one-shot HSE06 on r2SCAN+rVV10 orbitals and geometries predicts that a freestanding HfO2 membrane with (111) faces and 6 cation layers, derived from the polar oIII polymorph (Pca2_1) (polar axis c, with 1 × (OH⁻ added on the positive face and H⁺ added on the negative face), doped with 1 Al for Hf and 1 interstitial H per 45 Å² cell, dopants in the outermost cation layer at the polarization's negative face) (remark: not checked against measurements; includes a lasting rearrangement of the host) has a solution energy (taking up corundum and H2O and giving off monoclinic HfO2) of -0.182 eV per Al.
LDA on r2SCAN+rVV10 geometries gives a freestanding ZrO2 membrane with (001) faces and 6 cation layers, derived from the polar oIII polymorph (Pca2_1) (polar axis c, 1×2 cell, 2 OH⁻ on the positive face and 2 H⁺ on the negative face, co-doped with 1 Al for Zr and 1 F for O per 53 Å² cell, dopants in the outermost cation layer at the negative face) (remark: not checked against measurements) a solution energy (taking up corundum and HF and giving off monoclinic ZrO2 and H2O) of -1.372 eV per Al.
r2SCAN+rVV10 gives a wurtzite GaN (0001) slab model (space group P63mc, 7 cation layers, no substrate) (2×2 slab, 3 OH⁻ on the positive face and 3 H⁺ on the negative face, 1 Al on the Ga sublattice per 35 Å² cell, in the outermost cation layer next to the H⁺-covered face) (remark: not checked against measurements) a solution energy (taking up wurtzite AlN and giving off wurtzite GaN) of 0.016 eV per Al.
r2SCAN on r2SCAN+rVV10 geometries predicts that a free-standing rutile (P42/mnm) TiO2(110) slab with 6 cation layers (2×1 in-plane supercell, bare slab, 2 Al replacing Ti plus 1 O vacancy in a 38 Å² cell, dopants in the film's middle layers) (remark: not checked against measurements) has a solution energy (taking up corundum and giving off rutile TiO2) of 0.934 eV per Al and a magnitude of the change on doping in the vacuum-level step of 0.34 eV.